First-principles data

In3AlP2As2 (space group Pmm2) (+3% biaxial strain in the (001) plane, other dimensions held) was studied in DFT (PBE), where its mean distance to the nearest neighbour equals 2.598 Å, its shortest distance from In to its first shell of neighbours equals 2.632 Å and its longest distance from In to its first shell of neighbours equals 2.700 Å.

Within DFT (PBEsol), KLaRu2O6 (space group Amm2) (+3.6% biaxial strain in the (001) plane, other dimensions held) is found to have a mean distance to the nearest neighbour of 2.118 Å, a shortest distance from Ru to its first shell of neighbours of 1.895 Å and a longest distance from Ru to its first shell of neighbours of 2.098 Å.

Within DFT (PBEsol), Zr2SiGe (space group No. 47) (using the Ti2SiGe cell parameters) is found to have a mean distance to the nearest neighbour of 2.615 Å and a mean distance from the Zr site to its 12 nearest neighbours of 2.774 Å.

NaBaZrBiO6 (space group No. 216) (using the NaBaZrNbO6 cell parameters) was studied in DFT-LDA, where its mean distance to the nearest neighbour equals 2.188 Å and its mean distance from the Bi site to its 6 nearest neighbours equals 2.033 Å.

HfTi2VO8 (space group No. 47) (+1.8% shear, axes [010] and [001]) was studied in DFT (PBE), where its mean distance to the nearest neighbour equals 1.971 Å, its shortest distance from Ti to its first shell of neighbours equals 1.943 Å and its longest distance from Ti to its first shell of neighbours equals 2.052 Å.

A sheet of In3Ga5Se8 (under an in-plane biaxial strain of -2%) was studied in DFT-LDA, where its mean distance to the nearest neighbour equals 2.453 Å, its height between the outermost atoms equals 5.351 Å, its shortest distance from In to its first shell of neighbours equals 2.541 Å and its longest distance from In to its first shell of neighbours equals 2.692 Å.

W3MoS4Se4 (space group No. 8) (+4.5% shear, axes [001] and [010]) was studied in PBE+D3(BJ), where its mean distance to the nearest neighbour equals 2.435 Å, its shortest distance from Se to its first shell of neighbours equals 2.509 Å and its longest distance from Se to its first shell of neighbours equals 2.549 Å.

GeSi5C5Sn (space group No. 8) (+1.2% shear, axes [100] and [010]) was studied in DFT (PBEsol), where its mean distance to the nearest neighbour equals 1.961 Å, its shortest distance from C to its first shell of neighbours equals 1.881 Å and its longest distance from C to its first shell of neighbours equals 2.215 Å.